Computed values

With r²SCAN, we obtain for Sc$_{2}$Ni$_{2}$Sn (space group Immm, #71) a bulk modulus K of 114 GPa. With r²SCAN+U+rVV10, we obtain for InCrF$_{6}$ (space group C2/m, #12) a conduction-band effective mass at 2° from [10$\bar{1}$] of 0.98 mₑ, a [101]-direction electron mass of 2.4 mₑ and an electron m* (∥ b) of 32 mₑ. With r²SCAN+rVV10, we obtain for WTeSe (space group C2/m, #12) an absorption cross section per unit volume of a small sphere in water from 400 to 700 nm of 6.2 μm²/μm³ and an absorption cross section per unit volume of a small sphere in water from 700 to 1350 nm of 4.2 μm²/μm³. With r²SCAN, we obtain for Ca$_{2}$MgPt$_{3}$Ga$_{4}$ (space group P$\bar{4}$m2, #115) a spectral extent of optical hyperbolicity of 0.00 eV and an absorptive part ε$_{2}$ of the interband dielectric function averaged from 800 to 2500 nm of 41. Calculations on Nb$_{4}$Rh$_{3}$Pt$_{2}$ (space group C2/m, #12) with r²SCAN yield a stiffness matrix element C$_{46}$ of 8.7 GPa. Calculations on La$_{2}$NiPdSi$_{4}$ (space group Amm2, #38) with r²SCAN yield a principal EFG component V$_{zz}$ at the Ni site of 2.03 ×10²¹ V/m², an electric field gradient asymmetry η at the nickel nucleus of 0.48, a modulus of the nickel nuclear quadrupole coupling e²Qq/h of 7.94 MHz, a highest zero-field quadrupole resonance frequency of the Ni nuclei of 4.12 MHz, a principal EFG component V$_{zz}$ at the Pd site of 2.12 ×10²¹ V/m² and an electric field gradient asymmetry η at the palladium nucleus of 0.77. With HSE06, we obtain for La2CuMnO6 (space group C2/m) a calculated VBM–CBM gap of 2.6 eV. With r²SCAN, we obtain for tetragonal Pd2SmGe2 (space group I4/mmm, tetragonal) a plasma energy ħω_p of 5.45 eV, a v$_{F}$,rms of 6.82 ×10⁵ m/s, a ρλ of 11.8 ×10⁻¹⁶ Ω m², a min. plasma freq. of 4.67 eV, a largest principal value of ω$_{p}$ of 6.76 eV and a resistivity scaling figure of merit ρλ for the best axis of 8.13 ×10⁻¹⁶ Ω m².